First-principles data

When the gas-phase reaction Rh(Me-amd)(CO)2 + SiH2Cl2 → Rh(Me-amd)(SiH2Cl)Cl(CO)2 (Me-amd: N,N'-dimethylacetamidinate) is calculated with r2SCAN-D4//ωB97X-D3(BJ) (remark: the same calculation in ωB97M-V missed its lab check on transition metals' reaction enthalpies; the path may end in a higher isomer of the product), the enthalpy of reaction at 298 K is -4.9 kJ mol⁻¹. We ran r2SCAN+rVV10//rev-vdW-DF2 on SiHI2_ad on the Si termination of tetragonal WSi2(112) already bearing Br adatoms at an areal density of 6.4 nm⁻² (A = 1.24 nm²) (remark: the same calculation in rev-vdW-DF2 missed its lab check on clean surfaces; the surface itself rearranges; the layer rearranges into a higher form than its reference, and a lower one may exist; an adsorbed state may be short-lived; the layer has a lower arrangement that the search missed) and found that its adsorption energy penalty vs. the clean surface (positive = weaker binding) is 1.25 eV.